Computed values

| compound | space group | case | method | remark | calculated energy gap [eV] |
|---|---|---|---|---|---|
| Ge2Sn2SeSTe2 | Pm, no. 6 | - | HSE06 | doubtful: the k-points may have missed a band edge, or a crossing of bands | 0.37 |
| ScPd4Au5 | P-1, no. 2 | (001)-oriented surface, 6.1 Å slab | r2SCAN+SOC | - | 0.00 |